Computed values

Q: What does DFT-r2SCAN give for the (100) facet of strontium iridium indium antimonide (Sr₂Ir₄InSb₃) (space group P-4m2) (outermost layer SrIr₂Sb₂, subsurface SrIr₂InSb)?
A: The work function is 3.83 eV.

Q: What does DFT-r2SCAN give for the (001) facet of Sr-Tl compound Sr₃Tl₅ (space group Cmcm) (outermost layer a half-occupied layer of Tl, subsurface 2 Sr)?
A: The work function is 2.94 eV.

Q: What does DFT-r2SCAN give for the (111) surface of Y2Ru4IrB4 (space group Fmmm) (ending in Y over B)?
A: The work function is 3.30 eV.

Task: estimate the DFT-r2SCAN result for the (0001) facet of La-Ni-Pb compound La₅NiPb₃ (space group P6₃/mcm) (outermost layer LaNi (out of La₂Ni), subsurface La₃Pb₃).
Answer: work function 2.80 eV

Task: estimate the DFT-r2SCAN result for the (110) facet of Ca-Rh compound Ca₅Rh₂ (space group C2/c) (outermost layer Ca, subsurface Rh).
Answer: work function 2.74 eV

Task: estimate the DFT-r2SCAN result for the (111) facet of Sc-Ni-Sn compound ScNi₄Sn (space group F-43m) (outermost layer 3 Ni, subsurface Sc).
Answer: work function 4.85 eV

Task: estimate the DFT-r2SCAN result for the (103) facet of lanthanum magnesium platinum germanide (LaMgPtGe₂) (space group I-4m2) (outermost layer a half-occupied layer of Mg, subsurface Pt).
Answer: work function 3.41 eV

Q: What does DFT-r2SCAN give for the (100) facet of titanium molybdenum silicide (TiMo₅Si₂) (space group P-4m2) (outermost layer a half-occupied layer of Mo, subsurface TiMoSi)?
A: The work function is 4.13 eV.

Task: estimate the DFT-r2SCAN result for the (100) facet of yttrium indium oxide (Y₃InO) (space group Pm-3m) (outermost layer Y₂O, subsurface YIn).
Answer: work function 3.05 eV

Task: estimate the DFT-r2SCAN result for the (001) facet of Mg-Nb-Pd compound MgNbPd₆ (space group P4/mmm) (outermost layer 2 Pd, subsurface NbPd).
Answer: work function 4.37 eV

Q: What does DFT-r2SCAN give for the (100) facet of titanium germanide (TiGe) (space group Pnma) (outermost layer Ge, subsurface Ti)?
A: The work function is 4.84 eV.

Q: What does DFT-r2SCAN give for the Sc₈C₃N(0001) surface (space group R-3m) (outermost layer 4 Sc, subsurface C₃N)?
A: The work function is 4.29 eV.

Q: What does DFT-r2SCAN give for the (110) surface of Sc6Ga2O (space group Fm-3m) (ending in half a plane of Sc over Sc2Ga2O)?
A: The work function is 2.84 eV.

Task: estimate the DFT-r2SCAN result for the (101) facet of bismuth iron oxide (BiFeO₄) (space group I4₁md) (outermost layer a half-occupied layer of O, subsurface Fe).
Answer: work function 7.12 eV

Q: What does DFT-r2SCAN give for the (10-10) facet of titanium chromium aluminum carbide (TiCr₃Al₂C₂) (space group P3m1) (outermost layer Al (out of Cr₂Al), subsurface TiCr (out of TiCrAl) and 2 C)?
A: The work function is 4.30 eV.

Q: What does DFT-r2SCAN give for the (100) facet of Ca-Rh-In compound CaRhIn (space group Pnma) (outermost layer Ca, subsurface In)?
A: The work function is 2.76 eV.

Q: What does r²SCAN+rVV10 give for the (110) facet of bismuth indium sulfide (BiIn₂S₄) (space group Imma) (outermost layer a half-occupied layer of In, subsurface S)?
A: The work function is 4.44 eV.

Task: estimate the DFT-r2SCAN result for the (010) facet of zirconium gallium carbide (Zr₃GaC) (space group Cmcm) (outermost layer 2 Ga, subsurface 2 Zr).
Answer: work function 4.38 eV

Q: What does DFT-r2SCAN give for the (101) surface of SrMg2PtAu (space group I4mm) (ending in Mg over Au)?
A: The work function is 3.52 eV.

Q: What does DFT-r2SCAN give for the (001) facet of lanthanum palladium gallium silicide (La₂Pd₄GaSi₃) (space group P-4m2) (outermost layer La, subsurface Si)?
A: The work function is 2.20 eV.

Q: What does DFT-r2SCAN give for the Sr₂CaBN₃(101) surface (space group P4/mmm) (outermost layer a half-occupied layer of Ca, subsurface Sr)?
A: The work function is 2.23 eV.

Q: What does DFT-r2SCAN give for the (10-10) facet of Mo-Sn compound MoSn₂ (space group P6₂22) (outermost layer Sn, subsurface 2 Sn)?
A: The work function is 4.40 eV.

Q: What does DFT-r2SCAN give for the (001) facet of Ca-La-Cu-Al compound CaLaCuAl₇ (space group P4mm) (outermost layer a half-occupied layer of Ca, subsurface Cu)?
A: The work function is 2.59 eV.

Task: estimate the DFT-r2SCAN result for the hcp elemental magnesium(10-11) surface (outermost layer Mg, subsurface Mg).
Answer: work function 3.82 eV
Experimentally, Mg (P63/mmc) has a work function of 3.6 eV (value at 0 K).